Simulation summary

formula & space group & system & functional & remark & result \\
\hline
Nb3O8V & Cmmm & -3% strain applied along the [010] axis & DFT (PBEsol) & not the ground state & cell volume per atom 11.1 Å^3/atom \\
ordered Si0.5Ge2.5N4 & Pm & ε_biax = +1.5% in the (010) plane, all other strains zero & PET-OMat-S (machine-learned potential) & - & energy difference ΔE with respect to the unstrained lattice 7.449 meV per atom; average in-plane normal stress (+ tensile, − compressive) 6.257 GPa \\
ordered Sn0.25Si0.75C & P-43m & - & DFT-LDA & - & unit-cell edge length a 4.492 Å; density ρ 4.599 g cm⁻³; average distance from each atom to its closest neighbor 1.925 Å; minimum first-shell coordination distance d_min of Sn 2.089 Å; longest Sn–neighbour distance in the first coordination sphere 2.089 Å \\
RuWO5 & I4mm & on the lattice of SnWO5 & DFT-LDA & - & computed Eg 0.00 eV \\
Ga2InP3 & Imm2 & (001) in-plane biaxial strain of +1% & HSE06@PBE & - & computed Eg 2.03 eV \\
CO4Sn & P2_1 & - & DFT (PBE) & doubtful & directional harmonic mean hole mass ⟨1/mh*⟩⁻¹ 4.175 m₀ \\
pyrochlore AgTaO3 & Fd-3m & +2.4% biaxial strain in the (110) plane & DFT (PBE) & doubtful & directional harmonic mean hole mass ⟨1/mh*⟩⁻¹ 1.104 m₀ \\
WTaCo6 & P-6m2 & - & WC & - & computed Eg 0.00 eV \\